First-principles data

At the ωB97M-V//ωB97X-D3(BJ) level, the gas-phase dissociation Rh(acac)(chd)⁺ → Rh(chd)⁺ + acac (acac: acetylacetonato, chd: 1,3-cyclohexadiene) (remark: not checked against measurements) shows a D(0 K) of 3.26 eV.

At the ωB97M-V//ωB97X-D3(BJ) level, the Mn(CO)4 + Cl⁺ dissociation channel of isolated MnCl(CO)4⁺ (remark: not checked against measurements; far from the other functionals; a ground state's spin is unsure) shows a D(0 K) of 9.76 eV.

At the ωB97M-V//ωB97X-D3(BJ) level, the gas-phase dissociation C2F5Cl⁺ → C2F5 + Cl⁺ (parent molecule: chloropentafluoroethane) (remark: not checked against measurements) shows a D(0 K) of 4.78 eV.

According to ωB97M-V//ωB97X-D3(BJ), the gas-phase dissociation BMe2(NCO)⁺ → BMe2 + NCO⁺ (remark: not checked against measurements) has a D(0 K) of 7.65 eV.

At the ωB97M-V//ωB97X-D3(BJ) level, gas-phase cleavage of the parent ion AsO2F⁺ into the fragment ion AsOF⁺ and atomic O (remark: not checked against measurements; unsure, as CCSD(T) disagrees) shows a D(0 K) of 1.48 eV.

According to ωB97M-V//ωB97X-D3(BJ), the gas-phase reaction Si(CF3)F2⁻ → Si(CF3)F⁻ + F (remark: not checked against measurements) has a D(0 K) of 6.38 eV.

According to ωB97M-V//ωB97X-D3(BJ), the gas-phase dissociation Ru(dmbd)(CO)2⁻ → Ru(CO)2⁻ + dmbd (dmbd: 2,3-dimethylbutadiene) (remark: not checked against measurements) has a D(0 K) of 2.72 eV.

According to ωB97M-V//ωB97X-D3(BJ), anion dissociation (H2CS⁻ → CH2 + S⁻, gas phase) (remark: not checked against measurements) has a D(0 K) of 4.05 eV.